| Compound | Symmetry | Functional | Remark | Largest long-lived d-shell local moment in the paramagnetic state [Bohr magnetons] | Largest instantaneous d-shell magnetic moment [Bohr magnetons] |
|---|---|---|---|---|---|
| Y6AlCr2N3 | C2/m, no. 12 | PBEsol+DMFT | not the ground state | 4.624 | 4.673 |